Zn$_{4}$SeS$_{3}$ [P-43m], As$_{S}$, alloy with ordered site occupancies
functional: DD-RSH-CAM
distance from the As atom to its nearest neighbour, Zn (charge -1): 2.36 Å
displacement of the As atom from the lattice site (charge -1): 0.01 Å